DFT results

With r2SCAN+rVV10, we obtain for C<sub>18</sub>H<sub>30</sub>N<sub>8</sub>NiO<sub>10</sub> (P-1) a mean Ni Bader volume of 8.9 Å³, a mean C Bader volume of 8.6 Å³, a mean O Bader volume of 16.4 Å³, a mean N Bader volume of 14.2 Å³ and a mean H Bader volume of 4.1 Å³.

Calculations on Rb2AuCl (Cmcm) with r2SCAN+rVV10 yield an electron effective mass of 0.57 m_0.

With HSE06, we obtain for K4NiO4 (P42/nmc) a computed band-gap energy of 1.9 eV.

With r2SCAN, we obtain for Al<sub>5</sub>Si (Cm) a spectral extent of optical hyperbolicity of 0.00 eV and an interband ε<sub>2</sub> averaged over 800–2500 nm of 116.

Calculations on Mg2TiO4 (Pbam) with r2SCAN shifted to the HSE06 gap yield a long-wavelength refractive index of 1.98, a high-frequency dielectric constant ε<sub>∞</sub> of 3.90, a refractive index at a wavelength of 589 nm of 2.03, a zero-frequency electronic birefringence Δn(0) of 0.122, a 589 nm birefringence of 0.139 and a reciprocal dispersive power of 28. When Mg2TiO4 (cubic, Fd-3m) is measured, the refractive index is 1.959 (at 589 nm).

Calculations on MgMnRh<sub>2</sub>C (P4/mmm) with r2SCAN yield an imaginary part of the interband dielectric function at 3 eV of 14 and an imaginary part of the interband dielectric function at 5 eV of 5.8.

Calculations on Rb2TlLaBr6 (P21/c) with r2SCAN+rVV10 yield an EFG tensor eigenvalue V<sub>zz</sub> for Rb of -1.84 ×10²¹ V/m², a η<sub>Q</sub>(Rb) of 0.78, an unsigned quadrupole coupling constant (QCC) of Rb of 5.93 MHz, a highest-frequency Rb NQR line of 3.25 MHz, an EFG tensor eigenvalue V<sub>zz</sub> for Tl of 4.08 ×10²¹ V/m² and a η<sub>Q</sub>(Tl) of 0.67.

Calculations on Sc<sub>3</sub>Cu<sub>8</sub>Zn (R3m) with r2SCAN yield a CIELAB lightness L* of 81, a CIE 1976 a* coordinate of -1, a b* coordinate in CIELAB colour space of 7 and a CIELAB chroma C* of 7.

With r2SCAN, we obtain for TiNb<sub>6</sub>In<sub>2</sub> (C2/m) an EFG tensor eigenvalue V<sub>zz</sub> for Ti of 5.80 ×10²¹ V/m², a η<sub>Q</sub>(Ti) of 0.73, an unsigned quadrupole coupling constant (QCC) of Ti of 34.6 MHz, a highest-frequency Ti NQR line of 7.00 MHz, an EFG tensor eigenvalue V<sub>zz</sub> for In of 7.54 ×10²¹ V/m² and a η<sub>Q</sub>(In) of 0.07.

With r2SCAN, we obtain for layered perovskite distrontium iridium tetroxide a spectral extent of optical hyperbolicity of 0.85 eV and an interband ε<sub>2</sub> averaged over 800–2500 nm of 0.38.

Calculations on PbFe<sub>3</sub>(CO<sub>3</sub>)<sub>4</sub> (C2) with r2SCAN+U yield a mean Bader charge on lead atoms of 1.54 e, a mean Bader charge on iron atoms of 1.57 e, a mean Bader charge on carbon atoms of 2.37 e and a mean Bader charge on oxygen atoms of -1.31 e.

Calculations on K5AlGe8 (R-3m) with HSE06 yield a computed band-gap energy of 1.6 eV.

With r2SCAN, we obtain for Au<sub>5</sub>Al (C2/m) a D(E<sub>F</sub>) of 0.27 per eV per atom.

Calculations on Y<sub>3</sub>Fe<sub>2</sub>Ge<sub>7</sub> (Cmmm) with r2SCAN yield a 4d-projected local density of states at the Fermi level per eV per yttrium atom of 0.46, a 3d-projected local density of states at the Fermi level per eV per iron atom of 1.01, a 4s-projected local density of states at the Fermi level per eV per germanium atom of 0.055 and a 4p-projected local density of states at the Fermi level per eV per germanium atom of 0.25.

Calculations on ZrPdAg (P6<sub>3</sub>/mmc) with r2SCAN yield an abs. cross section per particle volume (small sphere in water, 400–700 nm) of 21 μm²/μm³ and an abs. cross section per particle volume (small sphere in water, 700–1350 nm) of 6.0 μm²/μm³.

With r2SCAN shifted to the HSE06 gap, we obtain for lithium trivanadate (P2<sub>1</sub>/m) a RI at 589 nm (along a) of 2.24, an index of refraction along b at a wavelength of 589 nm of 2.46 and a RI (λ = 589 nm, ⊥ ab plane) of 2.58.

Calculations on CaMnO3 (Cmcm) with r2SCAN+U yield an electron effective mass along the a axis of 0.36 m_0, an electron effective mass along c of 1.5 m_0 and a b-axis electron effective mass of 1.6 m_0.

Calculations on Np-237 Moessbauer spectrometry of Na<sub>2</sub>NpSbTe<sub>4</sub> (P2/m) with r2SCAN+rVV10 yield a Np Mössbauer shift δ (w.r.t. NpAl<sub>2</sub>) of 23 mm/s.

Calculations on La5Y3Te8 (R-3m) with r2SCAN+rVV10 (remark: metallic, and in good metals electrons carry most of the heat) yield a Pugh's ratio B/G of 2.63, a speed of sound (longitudinal) of 3.84 km/s, a transverse sound velocity of 1.93 km/s, a Debye-averaged speed of sound of 2.17 km/s, a Θ<sub>D</sub> of 203 K and a minimal lattice thermal conductivity (k<sub>min</sub>) of 0.43 W/(m·K).

With r2SCAN+rVV10, we obtain for BaPtBi (P-6m2) an electron occupation of the 6p subshell per bismuth atom of 4.0 and a normalized first moment of the occupied Bi 6p projected density of states about E<sub>F</sub> of -2.42 eV.

Calculations on YScCr2B8 (Pmc21) with r2SCAN yield an electron occupation of the 2p subshell per boron atom of 2.5 and a normalized first moment of the occupied B 2p projected density of states about E<sub>F</sub> of -4.55 eV.

With r2SCAN, we obtain for KPuO<sub>2</sub>(CO<sub>3</sub>) (P6<sub>3</sub>/mmc) a m<sub>e</sub>* in the ab plane of 6.7 m_0.

With r2SCAN, we obtain for YFeNiGe<sub>2</sub> (I-4m2) a shear modulus μ of 55.2 GPa, a Young's modulus of 143 GPa, a Poisson's ratio of 0.30, a crystal density of 7.10 g cm⁻³, a bulk modulus under hydrostatic loading of 117 GPa and an A<sub>U</sub> of 0.16.

With r2SCAN+rVV10, we obtain for GeTe2 (Ibam) an average volume per atom of 35 Å3/atom.

Calculations on ScCo4Sn4Ge2 (I-42m) with r2SCAN yield a maximum ρλ over the transport axes of 25.7 ×10⁻¹⁶ Ω m² and a degree of transport spin polarisation of 31 %.

With r2SCAN, we obtain for Y<sub>3</sub>Cu<sub>2</sub>Au<sub>4</sub> (C2/m) an abs. cross section per particle volume (small sphere in water, 400–700 nm) of 31 μm²/μm³ and an abs. cross section per particle volume (small sphere in water, 700–1350 nm) of 4.3 μm²/μm³.

Calculations on Cs3Ca2I2Br5 (I4/mmm) with HSE06 yield a computed band-gap energy of 5.3 eV.

Calculations on AuBi<sub>2</sub> (Fm-3m) with r2SCAN+rVV10 yield a CIELAB lightness L* of 88, a CIE 1976 a* coordinate of -4, a b* coordinate in CIELAB colour space of 2 and a CIELAB chroma C* of 5.

With r2SCAN, we obtain for CoRh<sub>4</sub>Pt (P4/mmm) an electron occupation of the 3d subshell per cobalt atom of 7.6, a normalized first moment of the occupied Co 3d projected density of states about E<sub>F</sub> of -2.99 eV, an electron occupation of the 4d subshell per rhodium atom of 8.2, a normalized first moment of the occupied Rh 4d projected density of states about E<sub>F</sub> of -2.98 eV, an electron occupation of the 5d subshell per platinum atom of 8.8 and a normalized first moment of the occupied Pt 5d projected density of states about E<sub>F</sub> of -3.95 eV.

Calculations on Er<sub>2</sub>CoGa<sub>8</sub> (P4/mmm) with r2SCAN yield a Drude plasma energy ħΩ_p of 5.16 eV, an rms Fermi velocity ⟨v_F²⟩^(1/2) of 7.27 ×10⁵ m/s, a ρλ of 14.4 ×10⁻¹⁶ Ω m², a plasma frequency along the direction where it is lowest of 3.43 eV, a largest principal value of ω<sub>p</sub> of 5.83 eV and a figure of merit ρλ along the optimal transport axis of 11.5 ×10⁻¹⁶ Ω m².

Calculations on HfTaGa (Fmmm) with r2SCAN yield an ε<sub>1</sub> at 633 nm of 5.2 and an imaginary part of the dielectric constant at a wavelength of 633 nm of 18.

With r2SCAN, we obtain for Ba<sub>2</sub>ScPd<sub>4</sub>Sb<sub>3</sub> (P-4m2) an ε<sub>1</sub> at 633 nm of -0.07 and an imaginary part of the dielectric constant at a wavelength of 633 nm of 10.